{"formula": "(10-10) MgPd3Au3 surface", "sg": "P63/m", "case": "film thickness 12.8 Å", "xc": "PET-OMat-S (machine-learned potential)", "surface energy γ [J m⁻²]": 1.09}
{"formula": "(100) Ba2Cu4Zn5 surface", "sg": "C2/m", "case": "film thickness 5.1 Å", "xc": "GGA-PBEsol", "surface energy γ [J m⁻²]": 0.74}
{"formula": "(010) Ca2PtP surface", "sg": "Amm2", "case": "film thickness 4.3 Å", "xc": "SevenNet-l3i5 (machine-learned potential)", "surface energy γ [J m⁻²]": 0.65}
{"formula": "TaNbW4", "sg": "P-3m1", "case": "(10-10) surface, 11.7 Å film", "xc": "r2SCAN meta-GGA", "surface energy γ [J m⁻²]": 3.58}
{"formula": "(001) Ag8Zn2Ga surface", "sg": "C2/m", "case": "film thickness 12.2 Å", "xc": "r2SCAN+SOC", "remark": "doubtful: it includes the strain energy of another functional's geometry", "surface energy γ [J m⁻²]": 1.14}
{"formula": "Sc2RuBi", "sg": "P4/mmm", "case": "(110) surface, 4.6 Å film", "xc": "r2SCAN meta-GGA", "surface energy γ [J m⁻²]": 1.20}
{"formula": "(010) Fe3Si4 surface", "sg": "C2/m", "case": "film thickness 7.2 Å", "xc": "SevenNet-l3i5 (machine-learned potential)", "surface energy γ [J m⁻²]": 2.10}
{"formula": "(110) Ti3MoCu2 surface", "sg": "P4/mmm", "case": "film thickness 6.7 Å", "xc": "EAM (force field)", "surface energy γ [J m⁻²]": 1.63}
{"formula": "(101) rutile-type IrO2 surface", "case": "film thickness 7.7 Å", "xc": "HSE06 hybrid DFT", "remark": "doubtful: it includes the strain energy of another functional's geometry", "surface energy γ [J m⁻²]": 1.96}
{"formula": "Pd8AuSn2", "sg": "Immm", "case": "(001) surface, 17.9 Å film", "xc": "HSE06 hybrid DFT", "remark": "doubtful: it includes the strain energy of another functional's geometry", "surface energy γ [J m⁻²]": 1.44}
{"formula": "(001) TiTa5W6 surface", "sg": "Immm", "case": "film thickness 20.3 Å", "xc": "MACE-MPA-0 (machine-learned potential)", "surface energy γ [J m⁻²]": 2.86}
{"formula": "Sc3HfC2Sb2", "sg": "P3m1", "case": "(11-20) surface, 8.4 Å film", "xc": "HSE06 hybrid DFT", "remark": "doubtful: it includes the strain energy of another functional's geometry", "surface energy γ [J m⁻²]": 1.53}
{"formula": "(100) TiNi3 surface", "sg": "I4/mmm", "case": "film thickness 5.3 Å", "xc": "MACE-MPA-0 (machine-learned potential)", "surface energy γ [J m⁻²]": 2.25}
{"formula": "(11-20) Ca3STe2 surface", "sg": "P-3m1", "case": "film thickness 4.3 Å", "xc": "r2SCAN meta-GGA", "surface energy γ [J m⁻²]": 0.59}
{"formula": "(10-10) Y3IrAg2 surface", "sg": "P-3m1", "case": "film thickness 12.8 Å", "xc": "vdW-DF3-opt2", "remark": "doubtful: it includes the strain energy of another functional's geometry", "surface energy γ [J m⁻²]": 1.25}
{"formula": "Ag8Al", "sg": "I4/mmm", "case": "(001) surface, 8.1 Å film", "xc": "HSE06 hybrid DFT", "remark": "doubtful: it includes the strain energy of another functional's geometry", "surface energy γ [J m⁻²]": 0.94}
{"formula": "Ti4FeNi", "sg": "Cmmm", "case": "(100) surface, 8.4 Å film", "xc": "r2SCAN+rVV10", "surface energy γ [J m⁻²]": 2.28}
{"formula": "(010) ordered Cd0.5Zn0.5S surface", "sg": "Cm", "case": "film thickness 7.9 Å", "xc": "GGA-PBEsol", "surface energy γ [J m⁻²]": 0.44}
{"formula": "(0001) Au2Ga2Sn surface", "sg": "P63/mmc", "case": "film thickness 12.8 Å", "xc": "rev-vdW-DF2", "remark": "doubtful: it includes the strain energy of another functional's geometry", "surface energy γ [J m⁻²]": 0.83}
{"formula": "(110) rutile VO2 surface", "case": "film thickness 9.6 Å", "xc": "GGA-PBEsol", "surface energy γ [J m⁻²]": 0.57}
{"formula": "(11-20) Nb2GaC MAX phase surface", "sg": "P63/mmc", "case": "film thickness 7.8 Å", "xc": "optPBE-vdW", "remark": "doubtful: it includes the strain energy of another functional's geometry", "surface energy γ [J m⁻²]": 2.54}
{"formula": "(100) HfRhNiZn surface", "sg": "I-4m2", "case": "film thickness 10.1 Å", "xc": "r2SCAN+rVV10", "surface energy γ [J m⁻²]": 2.40}
{"formula": "(100) In3SbTe2 surface", "sg": "Immm", "case": "film thickness 6.5 Å", "xc": "DFT-LDA", "remark": "doubtful: it includes the strain energy of another functional's geometry", "surface energy γ [J m⁻²]": 0.56}
{"formula": "(100) LaAuGaAl2 surface", "sg": "Imm2", "case": "film thickness 6.5 Å", "xc": "GGA-PBEsol", "surface energy γ [J m⁻²]": 1.30}